formula  symmetry  case  method  remark  result
tetragonal FeZn  P4/mmm  -  DFT-r2SCAN  -  largest atom-resolved magnetic moment 2.73 μB; net magnetization 1.17 T; modulus of the electron spin polarization P(EF) 38 %; energetic preference for ferromagnetism over the lowest-lying alternative ordering 49 meV per magnetic atom
ZrPdSb  Pnma  (013) surface  DFT-PBEsol  -  surface energy 1.38 J/m²
trigonal Sc2TeO6  P321  -  HSE06, on the structure from r2SCANh, of the electrons alone, at long wavelengths  -  HSE06 refractive index 1.943; birefringence at the HSE06 level 0.053
La2MgGeO6  R-3  -  r2SCAN+rVV10  -  magnetization M 0.00 μB per atom
In2Si2O7  C2/m  -  r2SCAN+rVV10  -  enthalpy of formation -2.56 eV/atom
cubic ScN  -  (100) facet  r2SCAN+rVV10  -  valence band maximum below the vacuum level 3.74 eV
orthorhombic Rb2VO3  Cmce  -  r2SCAN+U  -  ρ 3.84 g/cc; energy above the convex hull of competing phases 53 meV/atom
tetragonal Zn3MnS4  I-42m  temperature: 300  r2SCAN+rVV10  without scattering by spins  maximum directional lattice thermal conductivity at room temperature from the Boltzmann transport equation with r2SCAN 25.30 W/(m K); isotope-pure κph at room temperature, averaged over directions (BTE, r2SCAN) 26.83 W/(m K); lattice thermal conductivity along the a axis at room temperature from the Boltzmann transport equation with r2SCAN 25.30 W/(m K); lattice thermal cond. κ_latt ∥ b (T = 300 K, r2SCAN, Boltzmann eq.) 25.30 W/(m K); lattice thermal conductivity along the c axis at room temperature (BTE, r2SCAN) 24.38 W/(m K)
orthorhombic LaGaBiSb  C222_1  -  r2SCAN, for the best-conducting or the mean polarisation  above a zero of ε1 at 1.87 eV that is too damped to count  energy ħω_pl of the lowest plasma resonance (highest-conductivity or mean polarisation) 13.86 eV
rhombohedral Zr8C5  R-3m  -  DFT-r2SCAN  -  bulk modulus B0 159 GPa
tetragonal Ti2V2Ni  I4/mmm  (001) facet, NM calculation  DFT-r2SCAN  -  surface energy 2.20 J/m²
LaBN2  P-1  start: r²SCAN  GW (G0W0@r2SCAN)  -  computed band-gap energy 3.61 eV